Calculated properties

| Formula | Symmetry | System | Method | Result |
|---|---|---|---|---|
| RuIr2Co2 | - | (0001)-oriented slab, slab thickness of about 10 Å, surface indexed in the ordered cell | LDA | electronic density of states near the Fermi level (within about 0.2 eV) 1.509 states/eV per atom; spin polarisation of the electronic states near the Fermi level -5.89 %; maximum atom-resolved spin moment 1.036 μ_B |
| HfPdNiAl | P-3m1 | - | HSE06 | electronic density of states near the Fermi level (within about 0.2 eV) 0.439 states/eV per atom |
| TiAl12 | Im-3 | (001) surface, 7.6 Å film | LDA | electronic density of states near the Fermi level (within about 0.2 eV) 0.421 states/eV per atom |
| ScAg4 | I4/m | (110) surface, 9.2 Å film | r2SCAN+SOC | electronic density of states near the Fermi level (within about 0.2 eV) 0.556 states/eV per atom |
| SrRh2B2 | #70 | (010) facet, film thickness 9.3 Å | GGA-PBEsol | electronic density of states near the Fermi level (within about 0.2 eV) 0.447 states/eV per atom |
| CoPt2Pd | #166 | (11-20) facet, film thickness 6.8 Å | GGA-PBEsol | electronic density of states near the Fermi level (within about 0.2 eV) 1.223 states/eV per atom; spin polarisation of the electronic states near the Fermi level -23.06 %; maximum atom-resolved spin moment 2.113 μ_B |
| La2Rh2Au | #65 | (110) facet, film thickness 11.4 Å | r²SCAN | electronic density of states near the Fermi level (within about 0.2 eV) 0.536 states/eV per atom |
| NbMoCr2C2 | #99 | (110) facet, film thickness 4.3 Å | GGA-PBEsol | electronic density of states near the Fermi level (within about 0.2 eV) 0.761 states/eV per atom |
| TiIrGe | #62 | (001) facet, film thickness 3.7 Å | mBEEF | electronic density of states near the Fermi level (within about 0.2 eV) 0.733 states/eV per atom |
| IrCo2Al4 | R-3m | (0001) surface, 6.5 Å film | TM | electronic density of states near the Fermi level (within about 0.2 eV) 0.653 states/eV per atom |
| Pd4CuIn | #12 | (110) facet, film thickness 10.4 Å | GGA-PBEsol | electronic density of states near the Fermi level (within about 0.2 eV) 0.538 states/eV per atom |
| ordered In0.5Ga0.5As0.5Sb0.5 | #99 | (110) facet, film thickness 8.1 Å | TM | electronic density of states near the Fermi level (within about 0.2 eV) 0.185 states/eV per atom |
| AgS2 | #205 | (001) facet, film thickness 9.2 Å | vdW-DF-cx | electronic density of states near the Fermi level (within about 0.2 eV) 0.589 states/eV per atom |
| TiCo | Cmcm | (001) surface, 6.0 Å film | HSE06 | electronic density of states near the Fermi level (within about 0.2 eV) 0.462 states/eV per atom |
| FeB | #62 | (001) facet, film thickness 7.9 Å | WC | electronic density of states near the Fermi level (within about 0.2 eV) 0.676 states/eV per atom; spin polarisation of the electronic states near the Fermi level -47.28 %; maximum atom-resolved spin moment 1.786 μ_B |
| Au8Ag3 | - | (100)-oriented slab, ~13 Å thick ({510} of the parent cubic lattice), outermost Au replaced by Hg | GGA-PBEsol | electronic density of states near the Fermi level (within about 0.2 eV) 0.268 states/eV per atom |
| Pd4AuSn | #12 | - | OFR2 | electronic density of states near the Fermi level (within about 0.2 eV) 0.419 states/eV per atom |
| Ru2CoAl3 | #123 | - | HISS | electronic density of states near the Fermi level (within about 0.2 eV) 0.334 states/eV per atom |
| CaIrSn3 | #107 | (100) facet, film thickness 9.5 Å | HSE06 | electronic density of states near the Fermi level (within about 0.2 eV) 0.393 states/eV per atom |
| CuSn2 | Fm-3m | (111) surface, 18.5 Å film | HSEsol | electronic density of states near the Fermi level (within about 0.2 eV) 0.376 states/eV per atom |
| Ti2Se3 | #167 | (11-20) facet, film thickness 12.5 Å | GGA-PBEsol | electronic density of states near the Fermi level (within about 0.2 eV) 0.786 states/eV per atom |
| VFeSb | #194 | (11-20) facet, film thickness 8.7 Å | r2SCAN+rVV10 | electronic density of states near the Fermi level (within about 0.2 eV) 0.851 states/eV per atom; maximum atom-resolved spin moment 2.898 μ_B |
| Y5CuIn4 | #123 | (110) facet, film thickness 7.4 Å | GGA-PBEsol | electronic density of states near the Fermi level (within about 0.2 eV) 0.844 states/eV per atom |
| Hf4GaGeC2 | P-6m2 | - | BEEF-vdW | electronic density of states near the Fermi level (within about 0.2 eV) 0.339 states/eV per atom |